amorphous Ge$_{27}$Te$_{73}$ (at.%)
functional: r2SCAN with HSE06's shift
remark: a learned potential made the glass; this method failed a lab check: Tauc gap, between like materials
theoretical optical gap E$_{opt}$ from Tauc extrapolation: 0.617 eV

amorphous Si$_{0.56}$Al$_{0.29}$B$_{0.15}$O$_{0.712}$N$_{0.712}$
functional: r2SCAN+rVV10
remark: a learned potential made the glass
mass density (ρ): 2.801 g/cm^3
tensile modulus: 158.870 GPa
mean number of nearest neighbours around a cation: 3.932
bond length averaged over all bonds: 1.712 angstrom
energy of formation from the elements: -1.964 eV/atom

amorphous Al$_{0.51}$Si$_{0.49}$O$_{0.984}$N$_{0.507}$
functional: a learned potential
mass density (ρ): 2.827 g/cm^3
number density: 84.218 atoms/nm³
mean cation co-ordination number: 4.161

melt-quenched amorphous indium-gallium-zinc-oxygen (14.3 at.% In, 14.3 at.% Ga, 14.3 at.% Zn and 57.1 at.% O), Pb at the Ga position, mean across sites
functional: r2SCAN
remark: the same calculation in HSE06 failed its lab check; a learned potential made the glass
ε(1+/0) − E$_v$: 1.22 eV
ε(0/1-) − E$_v$: 0.92 eV
ε(1+/1-) − E$_v$: 1.07 eV

amorphous H$_{50}$N$_{18}$Si$_{17}$C$_{15}$ (density 1.943 g/cm³)
functional: r2SCAN+rVV10
remark: a learned potential made the glass
average C Born effective charge Z*: -0.56 e
average H Born effective charge Z*: 0.03 e
average N Born effective charge Z*: -2.20 e
average Si Born effective charge Z*: 2.78 e

amorphous Si82Al18 oxide
functional: r2SCAN+rVV10
remark: a learned potential made the glass; this method failed its lab check; its conductivities tend to be low
κ$_{AF}$ at 300 K: 0.942 W/(m·K)
thermal diffusivity D at T = 300 K: 0.556 mm²/s

amorphous As$_{26}$Se$_{74}$ (at.%)
functional: HSE06
remark: a learned potential made the glass
theoretical electronic band gap ignoring tail states: 2.102 eV

amorphous Hf69Ta31 oxide
functional: r2SCAN
remark: a learned potential made the glass
static dielectric constant: 19.534

amorphous As28In12Se60
functional: r2SCAN+rVV10
remark: a learned potential made the glass; its conductivities tend to be high
Cahill–Pohl κ$_{min}$ at 300 K: 0.29 W/(m·K)
high-T Cahill-Watson-Pohl minimum thermal conductivity: 0.29 W/(m·K)
longitudinal acoustic (LA) sound velocity v$_{LA}$: 2.40 km/s
transverse elastic wave velocity: 1.26 km/s

amorphous Si$_{0.69}$Mg$_{0.31}$O$_{0.863}$N$_{0.552}$
functional: r2SCAN+rVV10
remark: a learned potential made the glass
mass density (ρ): 2.766 g/cm^3
tensile modulus: 131.390 GPa
mean number of nearest neighbours around a cation: 4.243
bond length averaged over all bonds: 1.817 angstrom
energy of formation from the elements: -2.197 eV/atom

amorphous Ge44Sb17Se39
functional: r2SCAN+rVV10
remark: a learned potential made the glass
electronic dielectric constant: 16.2
static dielectric constant: 25.4

amorphous SiO$_{1.479}$N$_{0.347}$
functional: r2SCAN+rVV10
remark: a learned potential made the glass
mass density (ρ): 2.47 g/cm^3

amorphous O$_{66.67}$Zr$_{16.67}$Si$_{16.67}$, substitutional Sb on the Si site (Sb$_\text{Si}$), site-to-site average
functional: r2SCAN
remark: the same calculation in HSE06 failed its lab check; a learned potential made the glass
ε(1+/0) − E$_v$: 2.27 eV
ε(0/1-) − E$_v$: 1.41 eV
ε(1+/1-) − E$_v$: 1.84 eV

amorphous As$_{12}$Sb$_{31}$Te$_5$Se$_{52}$ (at.%)
functional: r2SCAN with HSE06's shift
remark: a learned potential made the glass
refractive index at a wavelength of 1550 nm: 3.303

amorphous O$_{45.45}$Si$_{36.36}$N$_{18.18}$, F interstitial (F$_\text{i}$)
functional: HSE06
remark: this method missed its lab check in oxides; a learned potential made the glass; HSE06 spreads holes too much in silica; only 3 of 6 sites gave a value
site-to-site standard deviation of the vertical transition level (0 → -1) relative to the valence band maximum: 0.63 eV

amorphous Si$_{45}$H$_{39}$C$_{16}$ (density 2.186 g/cm³)
functional: r2SCAN+rVV10
remark: a learned potential made the glass; the alloy has partly unmixed
pressure in the simulation cell: 6.3 GPa

amorphous (Ta$_2$O$_5$)$_{0.575}$(TiO$_2$)$_{0.425}$
functional: r2SCAN+rVV10
remark: a learned potential made the glass
harmonic heat capacity at 100 K: 0.141 J/g·K
harmonic heat capacity at 150 K: 0.211 J/g·K
harmonic heat capacity at 200 K: 0.265 J/g·K
harmonic heat capacity at 250 K: 0.306 J/g·K
harmonic heat capacity at 300 K: 0.337 J/g·K
harmonic heat capacity at 400 K: 0.378 J/g·K

amorphous In$_2$O$_3$–ZnO (58.7 mol% In$_2$O$_3$, 41.3 mol% ZnO)
functional: r2SCAN+rVV10
remark: a learned potential made the glass
harmonic heat capacity at 500 K: 0.437 J/g·K
harmonic heat capacity at 600 K: 0.449 J/g·K

amorphous Si$_{55}$B$_{29}$H$_{11}$C$_5$ (density 2.268 g/cm³)
functional: r2SCAN+rVV10
remark: a learned potential made the glass
harmonic heat capacity at 500 K: 1.05 J/g·K
harmonic heat capacity at 600 K: 1.11 J/g·K

amorphous (SiO$_2$)$_{0.565}$(MgO)$_{0.305}$(Al$_2$O$_3$)$_{0.13}$
functional: r2SCAN+rVV10
remark: a learned potential made the glass
average Al Born effective charge Z*: 2.68 e
average Mg Born effective charge Z*: 2.05 e
average O Born effective charge Z*: -1.69 e
average Si Born effective charge Z*: 3.11 e

amorphous Si63Mg37 oxide
functional: r2SCAN+rVV10
remark: a learned potential made the glass; this method failed its lab check; its conductivities tend to be low
harmonic (Allen-Feldman) thermal conductivity at 100 K: 0.471 W/(m·K)
harmonic (Allen-Feldman) thermal conductivity at 150 K: 0.675 W/(m·K)
harmonic (Allen-Feldman) thermal conductivity at 200 K: 0.817 W/(m·K)
harmonic (Allen-Feldman) thermal conductivity at 250 K: 0.915 W/(m·K)
harmonic (Allen-Feldman) thermal conductivity at 400 K: 1.08 W/(m·K)
harmonic (Allen-Feldman) thermal conductivity at 500 K: 1.14 W/(m·K)

amorphous Si60B40 oxynitride with 48% N
functional: r2SCAN+rVV10
remark: a learned potential made the glass
electronic dielectric constant: 2.90
static dielectric constant: 5.29

amorphous TiO2, Ag on Ti's site
functional: HSE06
remark: this method missed its lab check; a learned potential made the glass
site-to-site standard deviation of the vertical transition level (0 → -1) relative to the valence band maximum: 0.27 eV
site-to-site standard deviation of the vertical transition level (-1 → 0) relative to the valence band maximum: 0.21 eV
site-to-site standard deviation of the vertical transition level (-1 → -2) relative to the valence band maximum: 0.30 eV
site-to-site standard deviation of the vertical transition level (-2 → -1) relative to the valence band maximum: 0.07 eV
site-to-site standard deviation of the vertical transition level (-2 → -3) relative to the valence band maximum: 0.13 eV
site-to-site standard deviation of the vertical transition level (-3 → -2) relative to the valence band maximum: 0.30 eV

amorphous (Bi$_2$O$_3$)$_{0.156}$(Ga$_2$O$_3$)$_{0.094}$(TeO$_2$)$_{0.75}$
functional: r2SCAN+rVV10
remark: a learned potential made the glass
mass density (ρ): 6.249 g/cm^3
tensile modulus: 45.945 GPa
mean number of nearest neighbours around a cation: 4.505
bond length averaged over all bonds: 2.077 angstrom
energy of formation from the elements: -1.286 eV/atom

amorphous Hf80Ta15Zr5 oxide
functional: r2SCAN+rVV10
remark: a learned potential made the glass; this method failed its lab check; its conductivities tend to be low
κ$_{AF}$ at 300 K: 0.844 W/(m·K)
thermal diffusivity D at T = 300 K: 0.331 mm²/s

amorphous (ZnO)$_{0.68}$(WO$_3$)$_{0.2}$(GeO$_2$)$_{0.12}$
functional: r2SCAN+rVV10
remark: a learned potential made the glass; this method failed its lab check; its conductivities tend to be low
κ$_{AF}$ at 300 K: 0.623 W/(m·K)
thermal diffusivity D at T = 300 K: 0.252 mm²/s

amorphous Al51Si49 oxide
functional: r2SCAN+rVV10
remark: a learned potential made the glass
Cahill–Pohl κ$_{min}$ at 300 K: 1.2 W/(m·K)
high-T Cahill-Watson-Pohl minimum thermal conductivity: 1.4 W/(m·K)
longitudinal acoustic (LA) sound velocity v$_{LA}$: 6.44 km/s
transverse elastic wave velocity: 3.72 km/s

amorphous O$_{66.67}$Sn$_{33.33}$, F interstitial (F$_\text{i}$)
functional: HSE06
remark: this method missed its lab check; a learned potential made the glass; often inside a band
site-to-site standard deviation of the vertical transition level (0 → -1) relative to the valence band maximum: 0.26 eV

amorphous Si$_{0.63}$Mg$_{0.37}$O$_{0.992}$N$_{0.425}$
functional: r2SCAN+rVV10
remark: a learned potential made the glass
harmonic heat capacity at 500 K: 1.00 J/g·K
harmonic heat capacity at 600 K: 1.06 J/g·K

amorphous (Ga$_2$O$_3$)$_{0.274}$(SnO$_2$)$_{0.51}$(ZnO)$_{0.217}$
functional: r2SCAN with HSE06's shift
remark: a learned potential made the glass
refractive index at a wavelength of 633 nm: 2.000

amorphous Bi39Ta33Hf28 oxide
functional: r2SCAN+rVV10
remark: a learned potential made the glass
mass density (ρ): 8.73 g/cm^3

amorphous (ZrO$_2$)$_{0.864}$(Y$_2$O$_3$)$_{0.136}$
functional: r2SCAN+rVV10
remark: a learned potential made the glass; this method failed its lab check; its conductivities tend to be low
harmonic (Allen-Feldman) thermal conductivity at 600 K: 1.14 W/(m·K)